{"formula": "Ba2O6TiZr", "sg": "Fm-3m, no. 225", "xc": "GGA-PBE", "heat of formation [eV per atom]": -3.19}
{"formula": "Ga2IP", "sg": "P3m1, no. 156", "xc": "PET-OMat-S (machine-learned potential)", "remark": "doubtful: it includes the strain energy of another functional's geometry", "heat of formation [eV per atom]": -0.17}